crystal & case & method & nearest-neighbor distance averaged over all atoms [Å] & z_max − z_min of the slab's atomic positions [Å] & shortest interatomic distance [Å] \\
\hline
(101) ThCr2Si2-type BaRu₂As₂ surface & 11.8 Å slab & r²SCAN & 2.602 & 10.64 & 2.370 \\